{"compound": "anatase TiO₂:Al,Sb (1 Al and 1 Sb at Ti sites, 8-formula-unit cell)", "system": "space group P-42m, lowest-energy configuration sampled, fully relaxed at zero pressure, a ≤ b in the parent anatase frame, single domain, strain held fixed, 0 K", "method": "r2SCAN+rVV10 with PBEsol's Born charges and ε∞", "remark": "this method missed its lab check", "mean static permittivity": 31.0, "static permittivity along a": 37.4, "static permittivity along b": 37.4, "static permittivity along c": 18.2}
{"compound": "Si2 W1", "space_group": "I4/mmm, No. 139", "system": "randomly located hydrogen interstitial defects (H_i), N_defects/N_sites = 12.2/100", "method": "GGA-PBEsol", "root-mean-square displacement of the atoms from their lattice sites [Å]": 0.08, "largest principal strain against the perfect crystal at equal volume (in any cell, uncertain by up to 2 points) [%]": 0.1, "mean number of Si neighbors of an interstitial": 2.1, "mean number of W neighbors of an interstitial": 2}